Calculated properties

Calculations on Sc3Co2In4 [#174] with DFT (r2SCAN) (remark: the magnetic order is undecided) yield a magnetic moment of 0.07 μB/atom.

Calculations on AgMg2AlSe4 [#121] with an optimally tuned hybrid (PBE-based, with a spin-orbit correction) yield a calculated excess of the least direct gap over the band gap, by the optimally tuned hybrid of 0.00 eV.

With hybrid DFT (HSE06), we obtain for LaMoN3 [#15] a calculated band gap of 3.20 eV.

With r2SCAN+U, we obtain for Ca3Fe2Zr2SiO12 [I41/acd] a lowest optical vibration at Γ of 77 cm⁻¹.

With r2SCAN+rVV10, we obtain for SrNbO3 [#62] a formation energy of -3.16 eV/atom.

Calculations on KAg2PS4 [#121] with hybrid DFT (HSE06) yield a highest vibration at Γ, without the longitudinal shift, in HSE06 of 542 cm⁻¹, a strength of the strongest infrared line in HSE06 of 939 km/mol per formula unit, a strength per volume of all the infrared lines in HSE06 of 11.58 km/mol per Å³, a share of the strongest infrared line in the strength of all, in HSE06 of 44 % and a frequency of the strongest infrared line in HSE06 of 542 cm⁻¹.

With DFT (r2SCAN), we obtain for strontium orthoplumbate [#55] (remark: without LO-TO splitting) a highest zone-center phonon of 533 cm-1.

Calculations on Ca2Rh3Sb [#166] with DFT (r2SCAN) yield a formation energy of -0.69 eV/atom.

Calculations on Nd2IrAg [P21/m] (wavelength: 300, thickness: 10) with r2SCAN, for the best-conducting or the mean polarisation (remark: above a zero of ε1 at 1.61 eV that is too damped to count) yield an energy of the lowest plasmon for the best-conducting or the mean polarisation of 11.92 eV.

With Boltzmann equation in the hybrid HSE06, we obtain for scheelite-type calcium molybdate [#88] (temperature: 300) a mean lattice thermal conductivity at 300 K by the Boltzmann equation in HSE06 of 2.89 W/(m K), a lattice thermal conductivity in its worst direction at 300 K by the Boltzmann equation in HSE06 of 2.67 W/(m K), a ratio of the best direction's lattice thermal conductivity to the worst's at 300 K by the Boltzmann equation in HSE06 of 1.12, a mean width of the phonons, as a share of their frequency, at 300 K by the Boltzmann equation in HSE06 of 2.78 % and a share of the lattice thermal conductivity that is tunnelling between modes at 300 K by the Boltzmann equation in HSE06 of 12.94 %. Experiment gives CaMoO4 (I41/a) a thermal conductivity of 3.97 W/(m K) (298 K).

Calculations on akimotoite (magnesium metasilicate) [#148] with Boltzmann equation in r2SCAN yield a share of the lattice thermal conductivity that is tunnelling between modes at 300 K by the Boltzmann equation in r2SCAN of 1.86 %, a ratio of the lattice thermal conductivity in r2SCAN at 300 K in the best direction to that in the worst of 1.4, a lattice thermal conductivity in r2SCAN at 300 K in the worst direction of 20.13 W/(m K), a mean width of the phonons, as a share of their frequency, in r2SCAN at 300 K of 0.9 % and a mean lattice thermal conductivity at 300 K by the Boltzmann equation in r2SCAN of 25.44 W/(m K). Experimentally, MgSiO3 (enstatite, Pbca) has a thermal conductivity of 4.34 W/(m K) (293 K).

With hybrid DFT (HSE06), we obtain for Li2BeSiS4 [#82] a calculated band gap of 4.19 eV.